compound, system, theory, remark, BE(Hf 4f7/2) relative to E_vac of the surface prior to adsorption (single-line experimental calibration) [eV]
hydroxylated (-111) surface of monoclinic HfO₂ with 2.3 terminal and 2.3 bridging OH groups per nm², "surface Hf atom (bonded to 7 O; 1.8 Å below the adsorbate-free surface's top heavy atom) beside intact adsorbed Hf(OMe)4, adsorbate coverage of 0.76 per nm²", PBEsol ΔSCF on r²SCAN+rVV10 geometries, "its lab check passed, but had no case like this; its calibration, in a metal, may not carry over; a bond of the surface opens; less sure for a transition metal in a compound", 20.98